[PBEsol on HSE06 geometries] monoclinic zirconium dioxide, vacancy–Sc defect pair (V_O–Sc_Zr), charge +2, spin 1/2, on the O site with 3 Zr at a mean 2.09 Å, about C1 symmetry, nucleus: Zr with 7 O at 2.03 to 2.27 Å, 2.22 Å from the atom with the most spin (remark: the isotropic part is numerically unsure by about 3 MHz; the isotropic part lacks core polarization): a_iso(⁹¹Zr) = 4.38 MHz